Crystal & Space group & Case & Method & Remark & Result \\
\hline
hexagonal Ni3GeBi & P-6m2, #187 & - & r2SCAN+rVV10 & - & energy of formation -0.1 eV/atom \\
cubic ordered Mg0.5Hg0.5Te & F-43m, #216 & - & DFT-HSE06 & - & theoretical band gap 1.1 eV \\
monoclinic MgSc3ZrN5 & Cm, #8 & - & DFT-r2SCAN & - & net moment 0.0 μB/atom \\
Ga4Si9P10Te3 & P42/mmc & - & r2SCAN+rVV10 & - & volume 19 Å³/atom \\
Li4MgGa2SnO8 & C2/m & (310) surface & DFT-r2SCAN & may be polar & surface energy 1.6 J/m2 \\
In31CmO48 & R-3 & - & DFT-r2SCAN & - & volume 13 Å³/atom \\
orthorhombic Li3B2N2 & Immm, #71 & - & r2SCAN+rVV10 & - & net moment 0.0 μB/atom \\
rhombohedral NaY2F7 & R-3m, #166 & - & DFT-r2SCAN & - & volume 14 Å³/atom \\